Simulation summary

compound & symmetry & system & functional & remark & result \\
\hline
Ca₈Bi₅S & I-4, #82 & - & DFT (r2SCAN) & - & cell parameter a 9.446 Å; lattice parameter c 9.697 Å \\
NiCu₃ & R-3m, #166 & - & DFT-PBEsol & - & cell volume per atom 11.0 Å³ per atom \\
VIrAl₂(110) slab & Fm-3m, #225 & 6.4 Å film & DFT-PBEsol & - & average nearest-neighbor distance 2.581 Å; separation of the film's two opposite outermost atomic planes 4.446 Å; shortest interatomic distance 2.520 Å \\
CsK₂InF₄ & Cm, #8 & - & DFT (r2SCAN) & doubtful & m_e* 0.76 m_0 \\
IrRh & Pmmn & (001) surface, 10.8 Å film & MS0 & doubtful: it includes the strain energy of another functional's geometry & surface energy per unit area 2.72 J/m^2 \\
beta-germanium nitride & - & Sc substitutional on Ge, 1 in 12 & DFT (r2SCAN) & - & cell parameter a 8.107 Å; lattice parameter c 3.101 Å; average bond length at the dopant site (4 nearest neighbors) 2.009 Å; relative variation of the volume per atom 3.150 % \\
La₂Pd₆Sn(10-10) slab & P-3m1, #164 & 9.9 Å film & DFT (r2SCAN) & - & theoretical electronic band gap 0.00 eV \\
Cd₃Zn₂SSe₄ & Cm, #8 & neutral Zn-on-Cd antisite defect (next to 4 Se), 30-atom cell, from the pure elements & PET-OMat-S (machine-learned potential) & - & formation energy -0.24 eV \\
Mg₂ZnWO₆ & R3, #146 & - & hybrid DFT (HSE06) & - & theoretical width of the largest electronic gap close to E_F 4.556 eV; theoretical energy gap between occupied and unoccupied states 4.556 eV \\
hcp aluminum & P6₃/mmc, #194 & substitutional Ge, 3.12% Ge & DFT-PBEsol & - & N(E) within ~0.4 eV of E_F 0.415 states/eV per atom \\
CrNiP & Pnma, #62 & - & DFT-PBEsol & not the ground state & N(E) within ~0.4 eV of E_F 0.919 states/eV per atom; spin polarization near E_F 12.98 %; maximum local spin moment 1.195 μ_B \\
RuRhCoAl & P3m1, #156 & neutral Al-on-Rh antisite defect, 36-atom cell & hybrid DFT (HSE06) & - & maximum local spin moment 2.413 μ_B \\